Calculated properties

compound	space group	functional	result	measured
Ga10PdTi4Zn	Immm	r²SCAN	mass density 7.31 g cm⁻³; energy above the convex hull of competing phases -5 meV atom⁻¹; cohesive energy per atom 3.76 eV per atom; electronic density of states at the Fermi level N(EF) 0.31 per eV per atom	-
NiO6TeTi	P-31c	r²SCAN+U	mass density 5.56 g cm⁻³; energy above the convex hull of competing phases 56 meV atom⁻¹	-
C4Hg5Mo4Nb2Pd	R-3m	r²SCAN	mass density 11.84 g cm⁻³; energy above the convex hull of competing phases 129 meV atom⁻¹; cohesive energy per atom 4.64 eV per atom; electronic density of states at the Fermi level N(EF) 0.43 per eV per atom	-
B3 strontium monotelluride	-	r²SCAN	mass density 3.46 g cm⁻³; cohesive energy per atom 3.75 eV per atom	SrTe (Fm-3m): cohesive energy 165 kcal/mol; SrTe (rock-salt, Fm-3m): density 4.83 g/cm³
B8Cd4PbZr5	P-6m2	r²SCAN	mass density 7.58 g cm⁻³; cohesive energy per atom 5.43 eV per atom; electronic density of states at the Fermi level N(EF) 0.263 per eV per atom	-
antipolar orthorhombic zirconium oxide	-	r²SCAN	mass density 5.77 g cm⁻³; energy above the convex hull of competing phases 9 meV atom⁻¹; cohesive energy per atom 7.51 eV per atom	ZrO2 (phase not stated): density 5.8 g/cm³ (ceramic, 298 K), cohesive energy 7.7 eV per atom (heat of atomization, solid oxide)
Y2Ti(AsF6)4F6	C2/m	r²SCAN	mass density 3.63 g cm⁻³; cohesive energy per atom 4.27 eV per atom	-
AuGaMo4N2	P2/m	r²SCAN	mass density 10.80 g cm⁻³; cohesive energy per atom 5.05 eV per atom; electronic density of states at the Fermi level N(EF) 0.393 per eV per atom	-
Ti3VReCoO	I41md	r²SCAN	mass density 8.29 g cm⁻³; cohesive energy per atom 5.86 eV per atom; electronic density of states at the Fermi level N(EF) 0.683 per eV per atom	-
BiMg6O9Sc	P2_1/m	r²SCAN+U	mass density 4.52 g cm⁻³	-
BHgMo	Imma	PBE0	mass density 11.91 g cm⁻³; energy above the convex hull of competing phases 281 meV atom⁻¹	-
TlHf2GeTe2	P63/mmc	r²SCAN+rVV10	mass density 9.48 g cm⁻³; energy above the convex hull of competing phases 7 meV atom⁻¹; cohesive energy per atom 4.88 eV per atom; electronic density of states at the Fermi level N(EF) 0.26 per eV per atom	-
CuGaS3Si3Zn	C2/m	r²SCAN+rVV10	mass density 3.62 g cm⁻³; energy above the convex hull of competing phases 44 meV atom⁻¹; cohesive energy per atom 4.10 eV per atom	-
OS2SeSi2	P-4n2	r²SCAN	mass density 2.53 g cm⁻³; energy above the convex hull of competing phases 62 meV atom⁻¹; cohesive energy per atom 4.64 eV per atom	-
niobium disilicide	Fddd	r²SCAN	mass density 5.66 g cm⁻³; energy above the convex hull of competing phases 16 meV atom⁻¹; cohesive energy per atom 5.78 eV per atom; electronic density of states at the Fermi level N(EF) 0.28 per eV per atom	NbSi2 (hexagonal, P6222): density 5.7 g/cm³ (298 K)
BiNbNi4	P4/nmm	r²SCAN	mass density 9.61 g cm⁻³; energy above the convex hull of competing phases 15 meV atom⁻¹; cohesive energy per atom 4.73 eV per atom; electronic density of states at the Fermi level N(EF) 0.31 per eV per atom	-